{"compound": "clean (101)-oriented anatase-type TiO2 surface", "system": "Mo atom (in F5Mo; bonded to 5 F, and to O of the surface) of reacted MoF6 (split into F5Mo (on O and Ti) and F (on Ti)), surface coverage 0.86 nm⁻²", "method": "r2SCAN on r2SCAN+rVV10 geometries", "remark": "other products may be lower; less sure, as electrons probably drifted into a level that the hole pulls down", "final-state partial charge on Mo from Bader analysis, including the charge of the core hole [e]": 2.78, "Bader electrons gained by the adsorbate upon core-hole creation (overestimates the charge transfer)": 0.69}
{"compound": "gas-phase reaction SiCl2(NH2)2 → SiCl(NH2)2 + Cl", "method": "PBE0-D3(BJ)", "bond dissociation enthalpy, ΔH_298 [kJ/mol]": 470.5, "ΔS of reaction at T = 298 K and p = 1 bar [J/(mol K)]": 147}
{"compound": "amorphous 5:1:6 indium-gallium-zinc oxide", "system": "O atom (bonded to 2 In and 2 Zn; to 1 In and 2 Zn without the defect; 2.81 Å from the defect) at an O vacancy holding one H (charge -1; as H on metal; the missing O was bonded to 2 In and 2 Zn; nearest metals Zn at 2.0 Å, Zn at 2.1 Å, In at 2.1 Å, In at 2.3 Å and In at 3.7 Å)", "method": "HSE06 on r2SCAN geometries", "remark": "such values missed their lab check; a learned potential made the glass; metals trap two of the electrons, and in HSE06 such forms are almost never as stable as charge +1; includes a lasting rearrangement of the glass", "C_Q(¹⁷O) [MHz]": -2.27}
{"compound": "aqueous conversion of [Hg(C5H7O2)(H2O)]⁺ (linear, singlet, ligand bound by 1 C) to [Hg(C5H7O2)(H2O)2]⁺ (T-shaped, singlet, ligand bound by 1 C)", "system": "balanced by liquid water; ligand, in any protonation state: acetylacetonate", "method": "r2SCAN-D4/SMD//B3LYP-D4 with no outer waters", "remark": "not checked against measurements", "standard-state Gibbs free energy change (25 °C) [kJ/mol]": 1.0}
{"compound": "amorphous HfO2 sandwiched between TaN(001) electrodes", "system": "Hf atom (bonded to 5 O at 2.02 to 2.81 Å and 1 N at 2.15 Å; 2.3 Å into the amorphous HfO2 from the electrode's outer plane) in a stack", "method": "r2SCAN", "remark": "one small model of the interface", "Bader partial charge q of hafnium (ground state) [e]": 2.23, "electron gain on the core-hole atom in bands within about 1 eV of the Fermi level": 0.58}
{"compound": "Si(NH2)3-NH2 cluster model of silicon nitride at the third transition state of Si–N cleavage by NH2O⁻(aq)", "system": "3 further explicit waters, etchant at 1 mol/L, associative path; at this point: Si-N breaks", "method": "B3LYP-D4/C-PCM", "silicon–nitrogen separation along the bond to the leaving group [Å]": 2.768, "magnitude of the imaginary wavenumber [1/cm]": 104}
{"compound": "Al_6 cluster on hydroxylated α-Al2O3(0001) with 15.3 bridging OH groups per nm²", "system": "minimum-energy configuration found, non-reacted with the surface", "method": "r2SCAN+rVV10", "remark": "this method missed its lab check; rests on an intact structure that is metastable against reacting with the surface", "energy gain per atom on clustering of isolated adatoms (positive if clustering is favourable) [eV]": 1.29, "formation energy per atom with respect to bulk metal [eV]": 1.13, "per-atom atomisation energy of the adsorbed cluster into gas-phase atoms, leaving the clean slab [eV]": 2.61, "dissociation energy into adsorbed 4-atom and 2-atom clusters [eV]": 3.23, "dissociation energy into adsorbed 3-atom and 3-atom clusters [eV]": 2.54}
{"compound": "Zn and Ge co-doped wurtzite AlN (25% and 25% of cation sites, respectively)", "system": "stress-free, Al24Zn12Ge12N48 SQS supercell, one configuration", "method": "r2SCAN+rVV10", "remark": "this method missed its lab check", "k_t^2 [%]": 2.6}
{"compound": "amorphous InGaZnO4 (cooled at 3 K/ps)", "system": "O atom (bonded to 2 Ga and 2 Zn; 3.39 Å from the defect) at interstitial H (charge -1; as a hydroxyl; nearest metals Ga at 2.4 Å, Zn at 2.5 Å, Zn at 2.6 Å, In at 2.7 Å and In at 2.8 Å)", "method": "r2SCAN", "remark": "not checked against measurements; a learned potential made the glass; metals trap two of the electrons, and in HSE06 such forms are almost never as stable as charge +1; includes a lasting rearrangement of the glass; without the cell's charged background, about 0.2 eV higher per unit of positive charge; with the core hole its sign may differ", "initial-state ΔBE(O 1s) vs. the O mean in the defect-free film [eV]": 1.12, "initial-state O 1s core-level binding energy shift relative to the same atom in the defect-free structure [eV]": 0.19}
{"compound": "HfO2/SiO2 on Si0.75Ge0.25(001) strained to Si", "system": "O atom (bonded to 2 Si at 1.64 to 1.65 Å with an angle of 167°; 2.5 Å into the amorphous SiO2 from the Si0.75Ge0.25/SiO2 interface at the channel's lower face) in a stack", "method": "HSE06 ΔSCF", "remark": "atoms' shifts narrowly missed their lab check; one small model of the interface; the alloy is an ordered stand-in", "O 1s binding energy shift with respect to the average peak position within the amorphous SiO2 on the upper surface of the channel [eV]": 0.22}
{"compound": "(-111) face of β-ZrF4", "system": "reaction Zr* + F* + CH4(g) → Zr(CH3)* + HF(g) at a top Zr atom (originally bonded to 6 F), 1.80 nm² supercell", "method": "rev-vdW-DF2//r2SCAN+rVV10", "remark": "not checked against measurements", "reaction energy of the ligand's uptake [eV]": 2.47}
{"compound": "tetragonal TiPbO3", "space_group": "P4mm", "system": "P_Ti", "method": "HSE06", "remark": "the host's gap is unsure; this method missed its lab check", "(0/+1) thermodynamic transition level above the valence band edge [eV]": 2.69, "(0/+1) thermodynamic transition level below the conduction band edge [eV]": 0.45, "(-1/0) thermodynamic transition level above the valence band edge [eV]": 3.01, "(-1/0) thermodynamic transition level below the conduction band edge [eV]": 0.14}
{"compound": "low quartz (SiO2)", "system": "B_Si, spin state with total moment 2 μB for defect charge +1 and 1 μB for defect charge 0, metastable form of the defect at charge +1", "method": "HISS + one-dimensional multiphonon theory with HSE06 coupling", "remark": "the same atoms are lower as another defect; the carrier changes its orbital on the way; a real capture probably passes through an excited state; from an extrapolated curve; near or past the s-wave limit, so it only shows fast capture; such values missed their lab check badly, and real capture can be far faster", "direct nonradiative multiphonon hole capture cross section at T = 300 K, initial charge state 0 [cm²]": 3.4e-18}
{"compound": "amorphous InGaO_x (In/Ga = 1/2)", "system": "O atom (bonded to 3 Ga; 3.08 Å from the defect) at an O vacancy (charge +2; the missing O was bonded to 1 In and 2 Ga; nearest metals Ga at 1.8 Å, Ga at 2.2 Å, In at 2.7 Å, Ga at 3.5 Å and Ga at 3.5 Å)", "method": "HSE06 on r2SCAN geometries", "remark": "such values missed their lab check; a learned potential made the glass; includes a lasting rearrangement of the glass", "C_Q(¹⁷O) [MHz]": 4.97}
{"compound": "ZnS", "space_group": "F-43m", "system": "APB on (110), laterally shifted from the ideal geometry, p = 10×10²⁰ cm⁻³", "method": "r2SCAN", "expansion normal to the fault plane [Å]": 0.118}
{"compound": "HfF4 adsorbed on bare TiN(100)", "system": "coverage 0.86 per nm², intact", "method": "rev-vdW-DF2", "remark": "the same calculation in r2SCAN+rVV10 missed its lab check", "adsorption energy E_ads (negative = exothermic) [eV]": -2.48}